DFT results

Formula & System & Method & Remark & Result \\
\hline
adsorbate-free α-quartz SiO$_2$(0001) terminated by siloxane bridges & etch step (*O)SiF3 + H2O(g) → *OH + SiF3(OH)(g) (H2O breaking the last Si-O back bond; once the site has reacted with 3 HF), 1.44 nm² slab model & transition-state theory on HSE06-D3(BJ)//r2SCAN+rVV10 & r2SCAN+rVV10 missed its lab check on barriers & common logarithm of the rate in s⁻¹ per empty site for crossing the barrier from the gas at 1 Torr and 25 °C -10.8; common logarithm of the rate in s⁻¹ per empty site for crossing the barrier from the gas at 1 Torr and 250 °C -5.3; common logarithm of the rate in s⁻¹ per empty site for crossing the barrier from the gas at 1 Torr and 600 °C -2.3; log10 of the forward rate constant (s⁻¹) at 25 °C, starting from the adsorbed reactant -8.8; log10 of the forward rate constant (s⁻¹) at 250 °C, starting from the adsorbed reactant 0.1; log10 of the forward rate constant (s⁻¹) at 600 °C, starting from the adsorbed reactant 4.9 \\
bare monoclinic HfO2(-111) & ligand transfer O* + CH3COCl → O-CO(CH3)* + Cl*, which hands Cl to a top Hf atom (originally bonded to 6 O), 1.31 nm² cell & r2SCAN+rVV10 & not checked against measurements & ΔE$_{ads}$ before reaction (negative if bound) -1.17 eV; energy of the product relative to the separated reactants -2.99 eV \\